First-principles data

At the optB86b-vdW level, a bilayer of SnSSe (Se-Sn-S from the bottom) on SnSSe (S-Sn-Se from the bottom) in AbC AbC stacking (stacking order: bottom → top, anions: uppercase) (remark: not checked against measurements; sensitive to the choice of valence shells) shows an interlayer spacing between the facing atomic planes of 3.021 Å. According to r2SCAN, an In atom (bonded to 4 O; to 5 O without the defect; 2.55 Å from the defect) at an O vacancy holding one H (charge +1; as H on metal; the missing O was bonded to 3 In and 1 Ga; nearest metals In at 2.0 Å, In at 2.1 Å, Ga at 2.4 Å, In at 2.6 Å and In at 3.8 Å) in amorphous indium gallium oxide with an atomic In:Ga ratio of 1:1 (remark: such values missed their lab check, which had only other elements; a learned potential made the glass) has a quadrupole coupling C_Q of ¹¹⁵In of 237 MHz and a field-gradient asymmetry η of 0.38. According to HSE06-D3(BJ)//r2SCAN+rVV10, the etch step (*N)SiF3 + HF(g) + HF(g) → *NH + HF(g) + SiF4(g) (HF breaking the last Si-N back bond, with a second HF as the proton's relay; once the site has reacted with 2 HF) on β-Si3N4(0001) surface with 6.0 OH groups and 6.0 NH groups per nm² (simulation cell of 1.50 nm²) (remark: not checked against measurements; the adsorbed state has already changed a bond; the surface is metastable, as it has a lower form) has a co-adsorption energy of both molecules before reaction (negative if bound) of -1.05 eV. At the r2SCAN+rVV10//rev-vdW-DF2 level, the reaction W((CH3)3CN)* → W(CH3C(CH2)(CH3)N)* + H* on W(110) (remark: the same calculation in rev-vdW-DF2 missed its lab check; a bond is so stretched that an adsorbate may be little more than its pieces; a ligand is bound by another atom than usual; the barrier may be too low, as DFT didn't follow the whole path) shows an activation barrier from the adsorbed reactant of 0.70 eV. According to optB88-vdW//rev-vdW-DF2, Al(CH3)2Cl adsorbed on Al-terminated θ-CuAl2(001) precovered with 1.1 iPr-amd per nm² (1.83 nm² cell, iPr-amd: N,N'-diisopropylacetamidinate) (remark: the same calculation in rev-vdW-DF2 missed its lab check on clean surfaces; the clean surface's cell may differ in width) has a change in adsorption energy from the clean surface (positive if weaker) of -0.10 eV. At the r2SCAN+rVV10 level, a surface N atom (bonded to 4 Al, and to W of the adsorbate; 0.8 Å below the adsorbate-free surface's top heavy atom) beside reacted W(NtBu)2(NMe2)2 (split into C10H24N3W (on Al and N) and C2H6N (on Al)) on clean AlN(10-10) surface (coverage = 0.59/nm2) (remark: other products may be lower) shows a shortest bond length N-Al of 1.90 Å, a longest bond length N-Al of 1.97 Å and a bond length N-W (to the adsorbate) of 2.69 Å. According to r2SCAN molecular dynamics, one impact of a neutral 5 eV Cl atom on uncovered Ru(0001) substrate (normal incidence, impact line 0.77 Å from a top Ru atom and 1.30 Å from another Ru atom 2.0 Å below the top, slab at 0 K) (remark: one trajectory, not a mean) has a greatest depth of the Cl (below the host's highest atom, negative above it) of -1.39 Å and a closest approach of the projectile to any Ru atom of 1.70 Å. According to PBEsol on HSE06 geometries, Ti incorporated on the Hf sublattice complexed with interstitial O in monoclinic hafnia in P2_1/c, no. 14 (charge +1, spin 1/2, about C1 symmetry, nucleus: O with 2 Hf at 2.05 to 2.07 Å and 1 Ti at 2.08 Å, 3.19 Å from the atom with the most spin) has an isotropic ¹⁷O hyperfine coupling a of -3.63 MHz, an axial ¹⁷O hyperfine coupling b (A∥ = a + 2b) of -3.23 MHz and a net spin on the atom (in its Voronoi cell) of 0.019 electrons. According to binary-encounter-Bethe (BEB) theory on G0W0 levels//ωB97X-D3(BJ), gaseous ClCO (name: chloroformyl radical) (remark: this method missed its lab check) has a peak total electron-impact ionization cross section of 6.20 Å². According to r2SCAN ΔSCF on r2SCAN+rVV10 geometries, an N atom (in C7H12HfNO; bonded to 2 C and Hf) of the adsorbed product of the step O-Hf(C5H5)(NMe2)2* + H2O → O-Hf(C5H5)(NMe2)(OH)* + HNMe2 (earlier: HfCp(NMe2)3 binds at O-H and loses NMe2 as HNMe2) on α-cristobalite SiO2(101) with 4.9 single silanols per nm² (coverage 0.61 per nm²) (remark: not checked against measurements; the product may have lower forms) has a core-level N 1s binding-energy shift (relative to N bonded to 2 C and Hf in gaseous HfCp(NMe2)3, a mean over 3 such atoms) of 0.60 eV, an initial-state part of the N 1s shift (relative to N bonded to 2 C and Hf in gaseous HfCp(NMe2)3, a mean over 3 such atoms) of 1.09 eV and a final-state (screening) part of the N 1s shift (relative to N bonded to 2 C and Hf in gaseous HfCp(NMe2)3, a mean over 3 such atoms) of -0.49 eV. At the PBEsol level, the band of the symmetric C-H stretch of CH3 bonded to N (5 modes per cell) at the reacting site after the step Hf(NMe2)4 → Hf(NMe2)3* + NMe2* on bare Ge(100), with buckled dimers (p(2×2)) (1.3 nm² cell) (remark: not checked against measurements; another conformer than in r2SCAN+rVV10; the product may have lower forms) shows an infrared intensity (per cell, field normal to the surface) of 87 km/mol. At the PBEsol level, Fe (iron) in Im-3m, no. 229 (pure shear stress on the (123) plane in the [11-1] direction) (remark: not checked against measurements; functionals differ widely for this metal) shows an engineering shear strain at the peak stress of 19.5 %. According to r2SCAN+rVV10, a shorted capacitor of polar (Pca21) Hf0.5Zr0.5O2 (001) between Si-ended CoSi2(001) electrodes (8 cation planes thick, ordered alloy, fluorite-type CoSi2 strained to fit the film, abrupt single-domain model, polarization counted from cubic fluorite, with 1/2 H added for each outermost cation at its top interface, polarized toward the top interface) (remark: not checked against measurements; the electrode is strained by up to 5.1%) has an out-of-plane electric field in the film (negative if it opposes the polarization) of -2.7 MV/cm. According to LAK ΔSCF on r2SCAN geometries, a Zn atom (with a share of the trapped electrons; neighbours O at 1.94, 2.01 and 2.02 Å; nearest metal Ga at 2.44 Å; 1.58 Å from the defect) at an O vacancy holding one H (charge -1; as H on metal; the missing O was bonded to 2 In and 1 Ga; nearest metals Zn at 1.6 Å, Ga at 1.7 Å, In at 2.3 Å, In at 2.5 Å and In at 3.7 Å) in In-Ga-Zn oxide (amorphous, 1:2:1 metal atomic ratio) (remark: not checked against measurements; a learned potential made the glass; metals trap two of the electrons, and in HSE06 such forms are almost never as stable as charge +1; without the cell's charged background, about 0.2 eV higher per unit of positive charge) has a core-level Zn 2p binding-energy shift (relative to its element's mean in the defect-free film) of -0.38 eV. At the PBEsol level, CdS (cadmium sulphide) in F-43m, no. 216 (under uniaxial tension along [110], all other stress components relaxed) shows a true tensile stress (at 15% tensile strain) of 5.78 GPa, a true tensile stress (at 17.5% tensile strain) of 5.97 GPa, a true tensile stress (at 20% tensile strain) of 5.89 GPa and a true tensile stress (at 22.5% tensile strain) of 4.81 GPa. According to r2SCAN+rVV10 on rescaled rev-vdW-DF2 geometries, one zinc atom replacing a host atom 5.2 Å beneath the (100) face of ferromagnetic nickel (remark: the same calculation in rev-vdW-DF2 missed its lab check on pure metals) has a substitution energy (Zn taken from solid Zn, Ni returned to ferromagnetic solid Ni) of -0.41 eV. According to RPBE//rev-vdW-DF2, the reaction 3/4 Pt(s) + N2O(g) → 1/4 Pt3O4(s) + N2(g) (remark: not checked against measurements) has an electronic reaction energy of -0.91 eV, a reaction free energy with each gas at 1 bar (200 °C) of -0.86 eV, a reaction free energy with each gas at 1 bar (300 °C) of -0.85 eV and a reaction free energy with each gas at 1 bar (400 °C) of -0.83 eV. At the r2SCAN on HSE06 geometries level, Fe incorporated on the Ga sublattice complexed with interstitial N in GaN (gallium nitride) (charge +1, spin 5/2, about C1 symmetry, nucleus: Ga with 4 N at 1.89 to 1.91 Å, 3.63 Å from the atom with the most spin) (remark: a state with opposed spins is lower; not HSE06's ground state; the isotropic part lacks core polarization; in a test radical the isotropic part was over 25% off the all-electron value) shows an isotropic ⁶⁹Ga hyperfine coupling a of -10.1 MHz and an axial ⁶⁹Ga hyperfine coupling b (A∥ = a + 2b) of -1.12 MHz. At the r2SCAN level, an O vacancy plus Cl close to the interface between Al2O3 and the cation-terminated (001) face of In0.5Ga0.5As (0.1 Å into the In0.5Ga0.5As from interface 1, its upper cation-terminated (001) face against Al2O3) (remark: one site in one model; one charge is only metastable; includes a wider rearrangement of the stack; its depth differs with its charge; the same calculation in HSE06 missed its lab check) shows a transition level above valence band of In0.5Ga0.5As (+1/0) of 0.78 eV, a transition level above valence band of In0.5Ga0.5As (+1/-1) of 0.33 eV and a transition level above valence band of In0.5Ga0.5As (0/-1) of -0.11 eV. At the DD-r2SCAN level, Te on O's site in wurtzite ZnO in P63mc (net spin 0 μB at charge +4 and 1 μB at charge +3, in a metastable form at charge +3) (remark: the same atoms are lower as another defect; a lower electronic state was found; one charge is never the lowest (negative U); an unsure charge correction; one vibration describes it poorly; such values missed their lab check) shows a Huang Rhys factor (charge +4, from the geometry of charge +3) of 48, an effective phonon energy (charge +4, along the +4/+3 configuration coordinate) of 38 meV, a Huang Rhys factor (charge +3, from the geometry of charge +4) of 48, an effective phonon energy (charge +3, along the +4/+3 configuration coordinate) of 26 meV and an emission width at 0 K (electron capture at charge +4) of 0.35 eV. At the r2SCAN level, an O atom (bonded to 1 In and 2 Ga; 2.82 Å from the defect) at interstitial H (charge -1; as H on metal; nearest metals Zn at 1.7 Å, In at 1.9 Å, Zn at 2.5 Å, Ga at 2.9 Å and In at 3.2 Å) in In-Ga-Zn oxide (amorphous, 5:1:3 metal atomic ratio) (remark: such values missed their lab check; a learned potential made the glass; usually not the lowest form at this charge) shows a quadrupole coupling C_Q of ¹⁷O of 5.67 MHz and a field-gradient asymmetry η of 0.51. At the r2SCAN+rVV10//rev-vdW-DF2 level, the reaction CH3OH* → CH3O* + H* on Mo(110) precovered with 4.5 N(CH3)2 per nm² (1.12 nm² cell) (remark: the same calculation in rev-vdW-DF2 missed its lab check on clean surfaces' barriers; the layer rearranges into a higher form than its reference, and a lower one may exist) shows an activation barrier from the adsorbed reactant of 0.21 eV and a reverse activation barrier from the separately adsorbed products of 2.07 eV. According to PBEsol, strontium and molybdenum co-doped ZrO2, antipolar orthorhombic phase (Pbca), at 6.25% and 6.25% of cation sites, respectively (unstressed, disorder represented by a single Zr28Sr2Mo2O64 quasirandom cell) (remark: not checked against measurements) has a shortest edge of the pseudocubic cell of 5.051 Å, a middle edge of the pseudocubic cell of 5.101 Å and a longest edge of the pseudocubic cell of 5.254 Å. According to r2SCAN with HSE06 band edges, Re on Zn's site in MgZn3Se4 in P-43m (an ordered alloy, with chemical potentials relative to the elements of 0 eV for Re and 0 eV for Zn) (remark: the defect may not keep this charge in a larger cell; an unsure finite-size correction; not checked against measurements) has a formation energy with Fermi level at valence band top (charge +4) of 2.96 eV.